Simulation summary

Q: What does r²SCAN+rVV10 give for ZrCl (space group P-3m1)?
A: The formation energy is -1.5 eV/atom.
Experiment gives ZrCl (R-3m) a formation enthalpy of -63 kcal/mol, or -1.37 eV/atom (single crystal, 298.15 K).